First-principles data

According to r²SCAN+rVV10, recoil-free γ-ray resonance absorption by europium-151 in RbEu2Cl6 in #162 has a europium isomer shift referenced to EuF3 of -6.0 mm/s.